Calculated properties

* α-cristobalite SiO<sub>2</sub>(101) slab with 4.9 single Si–OH groups per square nanometer of surface, reaction Y-O-H* + ZnEt2 → Y-O-ZnEt* + C2H6 (next cycle's ligand exchange; following O-H* + YCp3 → O-Y(C5H5)2* + CpH and then O-Y(C5H5)2* + H2O → O-Y(C5H5)(OH)* + CpH and then O-Y(C5H5)(OH)* + H2O → O-Y(OH)2* + CpH; the grafted Y is bonded to three O and one OH of the surface), slab area 1.63 nm² per cell: transition-state theory on rev-vdW-DF2//r2SCAN+rVV10 (remark: r2SCAN+rVV10 missed its lab check on barriers; a surface group had already gained or lost an atom, unlike in the equation; the reference surface relaxed to a lower form; the starting fragment isn't quite the equation's) log_10 r for barrier crossing from the gas phase (r in s⁻¹ per unoccupied site, p = 1 Torr, T = 100 °C) -4.7, log_10 r for barrier crossing from the gas phase (r in s⁻¹ per unoccupied site, p = 1 Torr, T = 200 °C) -3.7, log_10 r for barrier crossing from the gas phase (r in s⁻¹ per unoccupied site, p = 1 Torr, T = 300 °C) -2.9, log_10 r for barrier crossing from the gas phase (r in s⁻¹ per unoccupied site, p = 1 Torr, T = 400 °C) -2.4, decadic logarithm of the unimolecular rate constant (s⁻¹) for reaction of the adsorbed complex at 100 °C -1.7, decadic logarithm of the unimolecular rate constant (s⁻¹) for reaction of the adsorbed complex at 200 °C 1.5